Computed values

| crystal | space group | case | theory | cell parameter a [Å] | b-axis length [Å] | lattice parameter c [Å] | average distance from the impurity site to the 4 nearest atoms [Å] | relative change in volume per atom [%] |
|---|---|---|---|---|---|---|---|---|
| MgZnRhO4 | Imma | boron-on-zinc substitution, 1 out of 4 | r2SCAN | 5.968 | 5.833 | 8.450 | 1.756 | -2.230 |